- gallium zinc oxide (amorphous, 1 Ga per 2 Zn), O atom (bonded to 3 Ga; 2.84 Å from the defect) at an O vacancy (charge 0; the missing O was bonded to 2 Ga and 1 Zn; nearest metals Zn at 1.5 Å, Ga at 1.9 Å, Ga at 2.4 Å, Ga at 2.9 Å and Zn at 3.2 Å): LAK on r²SCAN geometries (remark: such values missed their lab check; a learned potential made the glass; includes a lasting rearrangement of the glass) electric quadrupole coupling constant C_Q of the O-17 nucleus 5.89 MHz
- amorphous phase of In-Ga-Zn-O with 1:4:1 cation stoichiometry, O atom (bonded to 3 Ga and 1 Zn; 2.90 Å from the defect) at interstitial H (charge -1; as a hydroxyl; nearest metals Ga at 2.4 Å, Ga at 2.5 Å, Ga at 2.6 Å, Ga at 3.0 Å and In at 3.1 Å): HSE06 on r²SCAN geometries (remark: such values missed their lab check; a learned potential made the glass; metals trap two of the electrons, and in HSE06 such forms are almost never as stable as charge +1) electric quadrupole coupling constant C_Q of the O-17 nucleus 3.85 MHz
- gallium zinc oxide (amorphous, 5 Ga per 1 Zn), O atom (bonded to 3 Ga; 3.23 Å from the defect) at interstitial H (charge -1; as a hydroxyl; nearest metals Ga at 2.5 Å, Zn at 2.6 Å, Ga at 2.7 Å, Zn at 2.8 Å and Ga at 3.0 Å): HSE06 on r²SCAN geometries (remark: such values missed their lab check; a learned potential made the glass; metals trap two of the electrons) electric quadrupole coupling constant C_Q of the O-17 nucleus 5.32 MHz
- amorphous In-Ga-Zn oxide (In:Ga:Zn = 2:1:3), O atom (bonded to 1 In, 1 Ga and 1 Zn; 2.87 Å from the defect) at an O vacancy holding one H (charge +1; as H on metal; the missing O was bonded to 1 Ga and 2 Zn; nearest metals Ga at 1.8 Å, Zn at 1.9 Å, Zn at 2.1 Å, Zn at 2.9 Å and Ga at 3.3 Å): HSE06 on r²SCAN geometries (remark: such values missed their lab check; a learned potential made the glass) electric quadrupole coupling constant C_Q of the O-17 nucleus 4.27 MHz